DFT results

| Formula | Symmetry | System | Theory | Remark | Result |
|---|---|---|---|---|---|
| Ta2Nb2Ru | I4/mmm | Hf_Ta center, 1 in 10 | OFR2 | - | density of states within about 0.4 eV of the Fermi energy 0.680 states/eV per atom |
| Co5Pt3Ni6 | P3m1 | - | optB86b-vdW | doubtful | density of states within about 0.4 eV of the Fermi energy 1.445 states/eV per atom; degree of spin polarisation around E_F -39.54 %; maximum spin magnetic moment on a single atom 1.800 μ_B |
| NpCuPO | P4/nmm | Lu_Np center, 1 in 8 | DFT-LDA | - | density of states within about 0.4 eV of the Fermi energy 1.170 states/eV per atom; degree of spin polarisation around E_F 91.92 %; M_tot per cell 20.54 μ_B; maximum spin magnetic moment on a single atom 2.604 μ_B |
| La3CuAl3Si2 | P-62m | - | TPSS | - | density of states within about 0.4 eV of the Fermi energy 0.467 states/eV per atom |
| β-Mn-type Mo3Al2C | - | Zr_Mo center, 1 in 12 | r2SCAN+D3(BJ)-ATM | - | density of states within about 0.4 eV of the Fermi energy 0.553 states/eV per atom |
| Ta6W5Ru | Immm | - | r2SCAN meta-GGA | - | density of states within about 0.4 eV of the Fermi energy 0.538 states/eV per atom |
| Ca2RhPd3Ge4 | P-4m2 | - | DFT-LDA | - | density of states within about 0.4 eV of the Fermi energy 0.432 states/eV per atom |
| RuNbO4 | I41md | - | SOGGA | - | density of states within about 0.4 eV of the Fermi energy 0.393 states/eV per atom; degree of spin polarisation around E_F -5.20 %; maximum spin magnetic moment on a single atom 0.490 μ_B |
| CaMg2La | Fm-3m | V_Mg⁰ center, 32-atom cell | HSE06 hybrid DFT | - | density of states within about 0.4 eV of the Fermi energy 0.703 states/eV per atom |
| Hf2IrAl3 | R-3m | Al_Hf⁰ center, 24-atom cell | rSCAN | - | density of states within about 0.4 eV of the Fermi energy 0.565 states/eV per atom |
| CaAgZn4 | F-43m | Sc substituting for Ca, 1 in 4 | optPBE-vdW | - | density of states within about 0.4 eV of the Fermi energy 0.431 states/eV per atom |
| NaCl-type scandium monosulfide | - | As_Sc center, 1 in 16 | HSE06 hybrid DFT | - | density of states within about 0.4 eV of the Fermi energy 0.510 states/eV per atom |
| Hf3Zr3AuSb2 | P31m | As substituting for Sb, 1 in 6 | MS0 | - | density of states within about 0.4 eV of the Fermi energy 0.628 states/eV per atom |
| Mg4IrCu | P4/mmm | neutral Mg-on-Cu antisite, 24-atom cell | optB88-vdW | - | density of states within about 0.4 eV of the Fermi energy 0.263 states/eV per atom |
| Zr2Ti3Si4 | P21/c | - | OFR2 | - | density of states within about 0.4 eV of the Fermi energy 0.619 states/eV per atom |
| LaY2InO | P4/mmm | - | HSE06 hybrid DFT | - | density of states within about 0.4 eV of the Fermi energy 0.569 states/eV per atom |
| Ag2Au6Al | Immm | - | r2SCAN+SOC | - | density of states within about 0.4 eV of the Fermi energy 0.299 states/eV per atom |
| Hf3ZrN2 | P-3m1 | F_N center (next to 6 Hf), 1 in 12 | r2SCAN+rVV10 | - | density of states within about 0.4 eV of the Fermi energy 0.567 states/eV per atom |
| BiSb2Te4 | R-3m | neutral Bi vacancy, 28-atom cell | MS1 | - | density of states within about 0.4 eV of the Fermi energy 0.231 states/eV per atom |
| Pt3Cu2 | P4/m | - | DFT (PBEsol) | - | density of states within about 0.4 eV of the Fermi energy 0.939 states/eV per atom |
| Ti3AgAl4 | P2/m | - | AM05 | - | density of states within about 0.4 eV of the Fermi energy 0.745 states/eV per atom |
| HfMn4Ga | F-43m | V_Hf⁰ center, 24-atom cell | HSE06 hybrid DFT | - | density of states within about 0.4 eV of the Fermi energy 0.364 states/eV per atom; degree of spin polarisation around E_F 1.12 %; M_tot per cell 53.85 μ_B; maximum spin magnetic moment on a single atom 3.569 μ_B |
| RuNiPt4 | Amm2 | - | DFT (PBEsol) | - | density of states within about 0.4 eV of the Fermi energy 1.605 states/eV per atom; degree of spin polarisation around E_F -14.42 %; maximum spin magnetic moment on a single atom 0.689 μ_B; formation energy referenced to the Amm2 phases of RuNi5 and RuPt5 -36.55 meV/atom |
| Ru7Rh2Ni | P3m1 | - | DFT (PBEsol) | - | density of states within about 0.4 eV of the Fermi energy 1.029 states/eV per atom; G_VRH 171.2 GPa; Hill-averaged Young's modulus 435.9 GPa; elastic modulus C11 577.2 GPa; elastic modulus C12 198.2 GPa; elastic modulus C13 178.8 GPa |
| ZrSn3S7Te | P3m1 | V_S⁰ center (site 3 of 7), 36-atom cell | HSEsol | - | density of states within about 0.4 eV of the Fermi energy 0.145 states/eV per atom |
| Zr6In4AlGa | I4/mmm | - | r2SCAN+SOC | - | density of states within about 0.4 eV of the Fermi energy 0.625 states/eV per atom |
| CaMgLaPt2 | F222 | - | SCAN+rVV10 | - | density of states within about 0.4 eV of the Fermi energy 0.505 states/eV per atom; formation energy referenced to the I4/mmm phases of Mg2LaPt2 and Ca2LaPt2 20.05 meV/atom |
| antiperovskite La3InO | Pm-3m | V_La⁰ center, 40-atom cell | r2SCAN meta-GGA | - | density of states within about 0.4 eV of the Fermi energy 0.632 states/eV per atom |
| AuCu5Sn4 | P1 | V_Cu⁰ center (next to 4 Cu and 6 Sn), 30-atom cell | r2SCAN+D3(BJ)-ATM | - | density of states within about 0.4 eV of the Fermi energy 0.311 states/eV per atom |
| Hf3ZrCo4Ni4In4 | P-43m | - | BEEF-vdW | - | density of states within about 0.4 eV of the Fermi energy 0.768 states/eV per atom; degree of spin polarisation around E_F -13.52 %; maximum spin magnetic moment on a single atom 0.802 μ_B |
| VNi2Al | Fm-3m | Co substituting for Ni, 1 in 16 | r2SCAN meta-GGA | - | density of states within about 0.4 eV of the Fermi energy 0.890 states/eV per atom; degree of spin polarisation around E_F -0.58 %; maximum spin magnetic moment on a single atom 1.430 μ_B |
| HfCrAs | P31m | - | SOGGA | - | density of states within about 0.4 eV of the Fermi energy 0.747 states/eV per atom |